According to r2SCAN+rVV10, the (101) surface of PaCl4 [I41/amd] (ending in Cl over Cl and 2 Cl, from the bulk band edges) has an electron affinity of 5.02 eV.

At the HSE06 level, Mo2MgO4(100) surface [Fd-3m] (top layer half a plane of Mo2O4, then Mg, from the bulk band edges) shows an electron affinity of 2.97 eV.

At the r2SCAN level, L-Ta3LiO8(001) surface (top layer O, then O, from the bulk band edges) shows an electron affinity of 5.24 eV.

According to r2SCAN, the (10-11) surface plane of willemite (zinc silicate) (top layer O (out of 3 O), then Zn, Si, O, Zn (out of ZnO) and 2 O, from the bulk band edges) has an electron affinity of 4.39 eV.

According to r2SCAN+rVV10, the (0001) surface of Mo2SeS3 [P-6m2] (ending in S over Mo, S, S, Mo, S and S, from the bulk band edges) has an electron affinity of 4.58 eV.

At the r2SCAN level, X2-erbium monosilicate(001) surface [C2/c] (top layer Er, then O, O, O, Er and 2 O, from the bulk band edges) (remark: 4f levels left out) shows an electron affinity of 0.67 eV.

According to HSE06, the (10-10) surface of Mn4B2S6O25 [P-3] (ending in 2 O over O, from the bulk band edges) has an electron affinity of 2.96 eV.

At the r2SCAN level, AlInSr2S5(010) surface [Cmc21] (top layer InS, then S, from the bulk band edges) shows an electron affinity of 3.74 eV.

According to r2SCAN, CaCrP2O8(100) surface [C2/m] (top layer O, then O, from the bulk band edges) has an electron affinity of 7.37 eV.

At the r2SCAN level, mullite-type Ga4Bi2O9(100) surface (top layer Bi, then GaO, from the bulk band edges) shows an electron affinity of 2.02 eV.

According to HSE06, Gd5La3O12(011) surface [I212121] (top layer GdO2, then O and 2 La, from the bulk band edges) has an electron affinity of 0.14 eV.

At the HSE06 level, NiV2O6·4H2O(100) surface [C2/c] (top layer O, then VH, from the bulk band edges) shows an electron affinity of 3.98 eV.